Computed values

When platinum hopping between interstitial positions in RhSi (Pnma) (lattice parameters b < a < c) is calculated with RPBE on r²SCAN geometries (remark: not checked against measurements), the E_m along [010] is 0.87 eV, the migration energy for three-dimensional diffusion is 2.13 eV, the solution energy at the highest saddle point, relative to bulk Pt is 3.34 eV, the true interstitial energy above the ground-state configuration on a host lattice site is 0.31 eV and the activation energy for migration as a true interstitial, with no stop on a host atom's site is 1.30 eV.
When vacancy-assisted chromium migration in MoP (P-6m2) (replacing molybdenum, with a molybdenum-site vacancy as its partner) is calculated with optB86b-vdW on r²SCAN geometries (remark: not checked against measurements; activation energies built on it missed their lab check), the migration energy in the (001) plane is 3.93 eV, the upper bound on the migration barrier for three-dimensional diffusion is 5.40 eV and the E_saddle,max (solute hops) − E_min (solute–vacancy pair) is 2.53 eV.
We ran HSE06 on chromium hopping between interstitial positions in 4H-SiC (path: the lowest for long-range travel within one plane, charge +1) (remark: a change of spin could lower the barrier; not checked against measurements) and found that its barrier height for migration is 3.47 eV and its pressure derivative of the migration barrier, dE_m/dP is 8.4 Å3.
We ran HSE06 on r²SCAN geometries on Mo migration by the vacancy mechanism in Ta2AlC (P63/mmc) (on Al's site, paired with a vacancy of Al) (remark: not checked against measurements; a hybrid on so coarse a k-mesh is unreliable in a metal; activation energies built on it missed their lab check) and found that its migration energy in the (001) plane is 1.46 eV and its E_saddle,max (solute hops) − E_min (solute–vacancy pair) is 1.46 eV.
We ran PBEsol on diffusion of the pair of substitutional Si and a vacancy on Ru sites along the Σ5 (210)[001] symmetric tilt grain boundary in CsCl-type RuAl (remark: not checked against measurements; a path might leave an antisite behind) and found that its activation energy for migration along [1-20] is 5.46 eV, its lowest-direction migration energy relative to bulk is -0.16 eV and its migration barrier in the easiest direction minus the bulk's, plus the segregation energy is -3.07 eV.
We ran PBEsol on diffusion of the Rh self-interstitial along the coincidence interface of RhAl(110) with O-terminated α-quartz SiO2(0001) (matched at 10:6 surface cells, rotated by 0°, SiO2 strained by 0.9% and -1.1%) (remark: the same calculation in r2SCAN missed its lab check; an idealized interface; metastable, as the host can rebuild around the defect; not relaxed in its magnetic state) and found that its activation energy for migration along [1-10] is 2.72 eV, its lowest-direction migration energy relative to bulk is 2.18 eV and its migration barrier in the easiest direction minus the bulk's, plus the segregation energy is -3.81 eV.
When the Mo adatom on Al/Mo-terminated A15 Mo3Al(100) (ideal surface with the energetically preferred termination) is calculated with RPBE (remark: the same calculation in r2SCAN missed its lab check on pure metals' adatoms; a lower path may exist; this ideal face wouldn't be stable in equilibrium), the energy barrier to surface migration in the slower of two mutually perpendicular directions is 2.04 eV, the activation energy of diffusion, formation plus migration (along the slower of two perpendicular surface axes, stoichiometric crystal at 300 °C) is 2.67 eV, the activation energy for migration along the faster of two orthogonal surface axes is 2.04 eV and the activation energy of diffusion, formation plus migration (along the faster of two perpendicular surface axes, stoichiometric crystal at 300 °C) is 2.67 eV.
When diffusion of the Ti vacancy along the coherent interface of C54 TiSi2(001) with O-terminated α-quartz SiO2(0001) (matched at 1:1 surface cells, rotated by 0.1°, SiO2 strained by -2.9% and -3.4%, with a the shortest axis and c the longest) is calculated with RPBE (remark: the same calculation in r2SCAN missed its lab check; an idealized interface), the activation energy for migration along [110] is 2.47 eV, the migration energy barrier for the in-plane direction perpendicular to [110] is 2.47 eV, the lowest-direction migration energy relative to bulk is -1.10 eV and the migration barrier in the easiest direction minus the bulk's, plus the segregation energy is -3.20 eV.